Calculated properties

According to r2SCAN meta-GGA, CaCu3Se3 in R-3, no. 148 has a L* of 48, an a* coordinate in CIELAB color space of 0.00, a CIELAB b* of -10 and a C* of 10. According to r2SCAN+rVV10, C12H14N4O6 in P-1, no. 2 has an avg. Bader charge (C) of 0.85 e, an avg. Bader charge (H) of 0.17 e, an avg. Bader charge (O) of -1.23 e and an avg. Bader charge (N) of -1.30 e. According to r2SCAN meta-GGA, IrPt2Ga8 in C2/m has an electron occupation of the 5d subshell per iridium atom of 8.0, an Ir 5d-band center vs. E_F (occupied states) of -3.14 eV, an electron occupation of the 5d subshell per platinum atom of 8.9, a Pt 5d-band center vs. E_F (occupied states) of -4.13 eV, an electron occupation of the 4s subshell per gallium atom of 1.1 and a Ga 4s-band center vs. E_F (occupied states) of -6.48 eV. At the r2SCAN meta-GGA level, InTa3(PO4)6 in Pc shows a hole effective mass at 16° from the normal to the ab plane of 16 m₀, a hole eff. mass (b direction) of 20 m₀ and a m_h* (16° from a) of 22 m₀. At the r2SCAN meta-GGA level, Li3Ce2MnS6 in C2/m, no. 12 shows a computed bandgap energy of 0.00 eV. According to r2SCAN meta-GGA, Sr2Pt3ZnGe4 in P-4m2, no. 115 has a σ_abs/V for a small spherical nanoparticle in water at λ = 400–700 nm of 26 μm²/μm³ and a σ_abs/V for a small spherical nanoparticle in water at λ = 700–1350 nm of 6.4 μm²/μm³. At the r2SCAN meta-GGA level, phi-Mn3Al10 (remark: metallic, and in good metals electrons carry most of the heat) shows a ratio of bulk modulus to shear modulus of 1.43, a longitudinal wave velocity of 7.27 km/s, a transverse speed of sound of 4.37 km/s, a Debye velocity of 4.83 km/s, a Debye temperature of 586 K and a minimum lattice thermal conductivity of 1.5 W m-1 K-1. At the r2SCAN meta-GGA level, Y11In6Ge4 in I4/mmm, no. 139 shows a N_4d(E_F) of Y in states/(eV·Y atom) of 0.44, a N_5s(E_F) of In in states/(eV·In atom) of 0.019, a N_5p(E_F) of In in states/(eV·In atom) of 0.39, a N_4s(E_F) of Ge in states/(eV·Ge atom) of 0.003 and a N_4p(E_F) of Ge in states/(eV·Ge atom) of 0.14. At the HSE06 hybrid DFT level, BiOAt in P4/nmm, no. 129 shows a computed bandgap energy of 1.52 eV. According to r2SCAN meta-GGA, Ti5TaZn4 in P4/mmm, no. 123 has a Ta-site V_zz of 16.4 ×10²¹ V/m², a Ta quadrupolar asymmetry parameter η_Q of 0.00, a magnitude of the Ta quadrupole coupling constant of 1259 MHz and a maximum tantalum nuclear quadrupole resonance (NQR) frequency of 270 MHz. According to r2SCAN meta-GGA, Pd6Au5As in Immm has a ΔE_f of -0.19 eV per atom. According to r2SCAN+U, CrGeIrO6 in P42nm has a nearest-neighbour bond length d(Ge–O) of 1.90 Å, a nearest-neighbour bond length d(Cr–O) of 1.94 Å and a nearest-neighbour bond length d(Ir–O) of 1.94 Å.